Formula, Symmetry, Functional, Remark, Result
Hf₄KS₈, No. 166, "Ziman's formula (on r2SCAN's electron-phonon coupling, with PBEsol's spin-orbit correction)", -, (1/ρ)(dρ/dT) of the phonon-limited resistivity at 300 K in r2SCAN with any SOC correction 0.374 % per K
F₆NiTi, No. 148, Boltzmann equation in the hybrid HSE06, without scattering by spins, "anisotropy factor κ_lat(max)/κ_lat(min) at T = 300 K from the BTE with the HSE06 hybrid functional 1.21; HSE06-BTE phonon thermal conductivity at 300 K, minimised over all directions 3.13 W/(m·K); orientation-averaged phonon thermal conductivity at 300 K calculated with the HSE06 hybrid functional 3.35 W/(m·K)"